Computed values

H4MnAs3NS6 (R3), O substituting for N, 1 in 4 | LDA | net μ<sub>spin</sub> per cell: 19 μ_B | maximum site-projected spin moment: 4.558 μ_B
Ti<sub>3</sub>Pd<sub>3</sub>Ge<sub>2</sub>Si (P-62m, hexagonal), (10-10) surface, 17.0 Å film | HSE06 (remark: doubtful: it includes the strain energy of another functional's geometry) | surface energy per unit area: 2.15 J/m²
Fe<sub>7</sub>InN<sub>2</sub> (Fm-3m, cubic) | HSE06 | enthalpy of formation: 0.05 eV/atom
ordered In<sub>0.5</sub>Al<sub>0.5</sub>Se (P-1, triclinic) | r²SCAN | CBM effective mass: 0.34 mₑ
Fe<sub>2</sub>Co<sub>3</sub>Pt<sub>4</sub> (C2/m, monoclinic), (001) surface, 22.5 Å film | r²SCAN | average DOS within approximately ±0.2 eV of the Fermi level: 0.562 states/eV per atom | DOS spin polarization near E<sub>F</sub>: -52.71 % | maximum site-projected spin moment: 3.343 μ_B
FePd5Au2 (I4/mmm), Cr substituting for Fe, 1 in 4 | r²SCAN | average DOS within approximately ±0.4 eV of the Fermi level: 0.857 states/eV per atom | DOS spin polarization near E<sub>F</sub>: -13.14 % | maximum site-projected spin moment: 3.802 μ_B
zirconium monogermanide (Pnma, orthorhombic) | GGA-PBEsol | volume: 18.3 Å^3/atom
Mg4Au3Cu (R-3m), (11-20) surface, 11.4 Å film | r²SCAN | average DOS within approximately ±0.2 eV of the Fermi level: 0.318 states/eV per atom
ordered MgSn<sub>0.5</sub>Si<sub>0.5</sub>P<sub>2</sub> (I-4, tetragonal), Pb incorporated on the Sn sublattice, 1 in 8 | LC-ωPBE | calculated max. energy gap near E<sub>F</sub>: 6.634 eV | calculated gap between the highest occupied and lowest unoccupied levels: 6.634 eV
Sn<sub>5</sub>Ge<sub>7</sub> (P3, trigonal), Mn incorporated on the Sn sublattice (next to 1 Ge and 3 Sn), 1 in 15 | r²SCAN | energy of substitution: 1.01 eV
HfTiSi (Pnma, orthorhombic), neutral Si vacancy defect, 24-atom cell | TM | average DOS within approximately ±0.4 eV of the Fermi level: 0.972 states/eV per atom
LiInSi2O6 (C2/c), Sn substituting for In, 1 in 4 | r²SCAN | length of lattice vector a: 9.866 Å | b lattice parameter: 9.171 Å | cell length c: 5.403 Å | mean distance between the dopant and its 6 nearest neighbours: 2.247 Å | per-atom volume change ΔV/V<sub>0</sub>: 1.469 %